With harmonic transition-state theory on RPBE//rev-vdW-DF2, we obtain for the ring-opening step cyclo[CCCHCHCH]* → CCHCHCHC* on the Si-terminated TaSi₂(101̄2) surface (remark: the surface itself rearranges) a log10 of the forward rate constant in s⁻¹ at 200 °C of 3.4, a log10 of the forward rate constant in s⁻¹ at 300 °C of 5.4 and a log10 of the forward rate constant in s⁻¹ at 400 °C of 6.7.

With DFT (r2SCAN), we obtain for a Ga atom (bonded to 4 O; 3.35 Å from the defect) at an O vacancy holding one H (charge +1; as H on metal; the missing O was bonded to 2 In and 2 Ga; nearest metals Ga at 2.0 Å, In at 2.1 Å, Ga at 2.3 Å, In at 2.7 Å and Ga at 3.3 Å) in amorphous indium gallium oxide with an atomic In:Ga ratio of 3:1 (remark: such values missed their lab check; a learned potential made the glass; the sign means little, as η is near 1) a ⁷¹Ga quadrupolar coupling constant C_Q of -11.8 MHz and an EFG asymmetry parameter η of 0.96.

Calculations on the Lomer dislocation in germanium (Ge) (space group Fd3̄m, No. 227) (Burgers vector 1/2⟨110⟩, line along ⟨110⟩, glide plane (001), core structure: 5/7 ring, dipole array with cores 20 Å apart) with dielectric-dependent r2SCAN hybrid on r2SCAN geometries (remark: not checked against measurements; the cell has little or no gap, so it may not be converged; an electronic state is unsure; the crystal between the cell's cores is strongly sheared) yield a line energy of the dislocation, sum of core energy and elastic strain energy of 1.001 eV/Å.

With transition-state theory on PBEsol with r2SCAN+rVV10's prefactor, we obtain for a lone rhodium adatom on Rh(100) (remark: the same calculation in r2SCAN+rVV10 missed its lab check on barriers) a hopping rate per path in the easiest direction at 25 °C of 2.1e-05 s⁻¹, a hopping rate per path in the easiest direction at 100 °C of 0.057 s⁻¹, a hopping rate per path in the easiest direction at 250 °C of 480 s⁻¹ and a hopping rate per path in the easiest direction at 400 °C of 71000 s⁻¹.

With RPBE, we obtain for an ordered alloy with C substituting for 1 of 8 N atoms in aluminum nitride (AlN) (space group P6₃mc, No. 186) (wurtzite structure, neutral Al8N7C cell of symmetry Cm, in shear on (10-10) along [-12-10], other stresses relaxed) (remark: not checked against measurements; the magnetic moment jumps along the path; the cell distorts with no load, and only one orientation of that was followed; earlier instabilities weren't tested) a τ_ideal (true shear stress, first peak) of 14.9 GPa, a shear strain (engineering) at peak stress of 22.8 % and a change in ideal shear strength relative to the pure host of -17.1 %.

Calculations on an In atom (neighbours O at 2.03, 2.03, 2.14, 2.23 and 2.23 Å; nearest metal Ga at 3.05 Å; 2.49 Å from the defect) at an O vacancy (charge +2; the missing O was bonded to 2 In and 2 Zn; nearest metals Zn at 2.2 Å, In at 2.4 Å, In at 2.5 Å, Zn at 2.7 Å and Ga at 3.4 Å) in In-Ga-Zn oxide (amorphous, 3:1:1 metal atomic ratio) with r2SCAN ΔSCF (remark: not checked against measurements; a learned potential made the glass; without the cell's charged background, about 0.2 eV higher per unit of positive charge) yield an In 3d XPS binding energy shift vs. the mean over In atoms in the defect-free film of 0.34 eV.

Calculations on O incorporated interstitially just under the mixed Ni–Si termination of NiSi(111) (axes b < a < c, 1.3 O atoms/nm², most stable site up to 2.15 Å deep) with rev-vdW-DF2 (remark: a host atom moved far off its site; metastable, as a structure with a displaced host atom lies over 1 eV lower) yield a perpendicular height of oxygen measured from the outermost atoms of the clean surface of -2.33 Å, a shortest O–Si distance of 1.77 Å, a shortest O–Ni distance of 1.97 Å and a q_Bader(O) of -1.52 e.

Calculations on the reaction Al(CH3CH(CH3)O)(N(CH3)2)* → Al(CH3CH(CH3)O)* + N(CH3)2* on Al-terminated γ-TiAl(110) with RPBE//rev-vdW-DF2 yield an activation energy from the adsorbed reactant of 0.84 eV.

Calculations on gaseous Ti(OiPr)2 (name: diisopropoxotitanium) with ωB97M-V//ωB97X-D3(BJ) yield a Ti 4s character of the excess-electron orbital in the relaxed anion of 60 %, a Ti 3d character of the excess-electron orbital in the relaxed anion of 31 %, a share of the attached electron's orbital in the relaxed anion not accounted for by the isolated atoms' occupied shells of 7 % and an excess-electron orbital RMS radius (optimised anion) of 2.4 Å.

Calculations on an O atom (bonded to 3 In and 1 Zn; 1.85 Å from the defect) at interstitial H (charge +1; as a hydroxyl; nearest metals In at 2.4 Å, Zn at 2.5 Å, In at 2.6 Å, Zn at 2.9 Å and In at 3.2 Å) in amorphous In-Zn oxide (In:Zn = 5:1) with DFT (r2SCAN) (remark: not checked against measurements; a learned potential made the glass; without the cell's charged background, about 0.2 eV higher per unit of positive charge; with the core hole its sign may differ) yield an initial-state contribution to the O 1s binding energy shift from the average over O atoms in the defect-free film of -0.10 eV and an initial-state O 1s core-level binding energy shift relative to the same atom in the defect-free structure of 0.04 eV.

Calculations on the gas-phase ion-pair formation e⁻ + IrCp(C2Me2)(CO) → IrCp(CO)⁻ + MeC≡CMe⁺ + e⁻ (C2Me2: 2-butyne) with PBE0-D3(BJ)//ωB97X-D3(BJ) (remark: not checked against measurements) yield a thermodynamic energy threshold E_thr at 0 K of 10.18 eV.

Calculations on *CH₃NHCH₂ → *CH₃NHCH + *H over Co(0001) with harmonic transition-state theory on optB88-vdW//rev-vdW-DF2 (remark: the same calculation in rev-vdW-DF2 missed its lab check on barriers) yield a log10 of the forward rate constant in s⁻¹ at 200 °C of 8.4, a log10 of the forward rate constant in s⁻¹ at 300 °C of 9.2, a log10 of the forward rate constant in s⁻¹ at 400 °C of 9.8 and a base-10 logarithm of the per-site reverse rate constant in s⁻¹ at 300 °C and unit coverages of 8.2.

Calculations on Si-H bond oxidation by H₂O₂ in water (SiGeSn cluster model Si(SiH₃)(SnH₃)(OH)-H) (concerted oxidation with 3 additional explicit waters, etchant concentration 1 mol L⁻¹) with ωB97M-V/C-PCM//B3LYP-D4 (remark: this method missed its lab check; B3LYP-D4 and ωB97M-V disagree, so the saddle may be misplaced; a lower path may exist; probably too high, as this functional overestimates saddles with a long O-O bond) yield a largest free energy barrier at 25 °C measured from the reactants or any preceding minimum of 165.0 kJ/mol and a common logarithm of the transition-state theory (TST) rate per bond per second in 1 molar etchant at 25 °C of -16.1.

With HSE06 ΔSCF on r2SCAN geometries, we obtain for a Ga atom (neighbours O at 1.85, 1.88 and 1.89 Å; H at 1.58 Å; nearest metal Zn at 2.91 Å; 1.58 Å from the defect) at interstitial H (charge -1; as H on metal; nearest metals Ga at 1.6 Å, Ga at 2.5 Å, Zn at 2.8 Å, Zn at 2.9 Å and Zn at 3.4 Å) in In-Ga-Zn oxide (amorphous, 1:3:2 metal atomic ratio) (remark: not checked against measurements; a learned potential made the glass; usually not the lowest form at this charge; includes a lasting rearrangement of the glass; without the cell's charged background, about 0.2 eV higher per unit of positive charge) a Ga 2p XPS binding energy shift vs. the mean over Ga atoms in the defect-free film of -0.57 eV.

With r2SCAN + spin-orbit coupling + Boltzmann transport with a constant mean free path, we obtain for LaAg2 (space group Imma) (r2SCAN structure, axes a < b < c) (remark: the same calculation in r2SCAN missed its lab check; a component's sign depends on the scattering that is assumed) an ordinary low-field Hall coefficient RH for B ∥ a at 295 K (negative for electrons) of -2.60 ×10⁻¹⁰ m³/C, an ordinary RH at 295 K (H ∥ b, low-field limit, negative if electron-like) of 0.743 ×10⁻¹⁰ m³/C, an ordinary Hall coefficient R0 in the low-field limit (T = 295 K, H ∥ c, negative for electrons) of 0.091 ×10⁻¹⁰ m³/C and an orientation-averaged normal Hall coefficient at 295 K (low field, negative for n-type conduction) of -0.590 ×10⁻¹⁰ m³/C.

Calculations on an O atom (neighbours Ga at 1.84 Å (which has 4 O), In at 2.07 Å (5 O), In at 2.17 Å (5 O)) in a-InGaZnO₄ (cooling rate 270 K/ps) (quenched structure 1, no defects, broadening of 1 eV, energy axis shifted so the ZnO peak matches experiment) with r2SCAN with half a core hole (remark: such values missed their lab check; a learned potential made the glass) yield an O K-edge absorption onset at a cross section of 0.25 Mb of 531.74 eV, a centroid energy of the O K-edge absorption spectrum between 528 and 548 eV of 538.74 eV, a position of the 1st of 5 absorption peaks at the O K edge of 533.6 eV, an energy position of oxygen K-edge XANES peak 2 of 5 of 535.7 eV, an oxygen K-edge NEXAFS peak position (3rd peak out of 5) of 537.1 eV and a position of the 4th of 5 absorption peaks at the O K edge of 540.6 eV.

With HSE06 on r2SCAN geometries, we obtain for a Zn atom (bonded to 4 O; 2.97 Å from the defect) at an O vacancy (charge +2; the missing O was bonded to 1 In, 1 Ga and 1 Zn; nearest metals Zn at 2.1 Å, Ga at 2.4 Å, In at 2.5 Å, In at 3.0 Å and Zn at 3.0 Å) in In-Ga-Zn oxide (amorphous, 4:2:3 metal atomic ratio) (remark: such values missed their lab check; a learned potential made the glass) a ⁶⁷Zn NMR quadrupolar coupling parameter C_Q of 27.9 MHz.

Calculations on Gd in place of Hf at the 180° domain wall on (100) in polar orthorhombic (Pca21) Hf0.5Zr0.5O2 (with the tetragonal pattern reversed and the polar layers in register, cations ordered in planes that alternate along c, charge -1, defect at (0, 0, 0) of the non-polar parent's cell, one defect per 51 Å² of wall, wall moving with oxygen crossing the cation plane) with r2SCAN+rVV10 (remark: not checked against measurements) yield an Eb of the pristine domain wall (same wall area) of 0.112 eV.

With ωB97M-V/SMD//B3LYP-D4, we obtain for the second transition state in the aqueous cleavage of the Si-O bond of Si(OH)2-O in the ring Si(OH)2O(SiH2O)2 (a cluster model of strained SiO2) by OH⁻ (3 further explicit waters, etchant at 1 mol/L, associative path; at this point: Si-O breaks) a Si–O(leaving group) Wiberg bond index of 0.25, a central Si atomic charge (IAO) of 1.89 e and a partial charge on the leaving oxygen from intrinsic atomic orbital analysis of -1.05 e.

Calculations on the reaction SiCl2(g) + Cl* → SiCl3* (insertion in a surface bond) at a surface Si atom on Si(001) surface with a 2×1 surface unit cell and Cl termination (2.36 nm² simulation cell) with ωB97M-V//r2SCAN+rVV10 with a CCSD(T) cluster correction (remark: not checked against measurements) yield a precursor-state adsorption energy before reaction (negative = bound) of -0.29 eV and an overall reaction energy, from the separated reactants to the product of -1.63 eV.

Calculations on the gas-phase dissociative electron attachment e⁻ + nPrSH → CH2CH2SH⁻ (as loosely held pieces) + CH3 (parent molecule: 1-propanethiol) with CCSD(T)//ωB97X-D3(BJ) (remark: not checked against measurements) yield a thermodynamic energy threshold E_thr at 0 K of 1.63 eV.

Calculations on HCl adsorbed on Si-terminated tetragonal MoSi2(112) precovered with 3.2 CH per nm² (1.24 nm² cell) with r2SCAN+rVV10//rev-vdW-DF2 (remark: the same calculation in rev-vdW-DF2 missed its lab check on clean surfaces) yield an Ead (negative = bound) of -0.30 eV and a shift in adsorption energy vs. the clean surface (positive if weaker) of -0.01 eV.

Calculations on the reaction N(CH3)3* → CH3N(CH2)CH3* + H* on Al-terminated RuAl(100) with RPBE//rev-vdW-DF2 (remark: not checked against measurements) yield an energy of reaction with all species adsorbed separately of -0.04 eV.

Calculations on the gas-phase dissociative ionization e⁻ + TaMeCl2 → TaCl2⁺ + CH3 + 2 e⁻ with r2SCAN-D4//ωB97X-D3(BJ) (remark: not checked against measurements; a ground state's spin is unsure) yield a thermodynamic energy threshold E_thr at 0 K of 10.62 eV.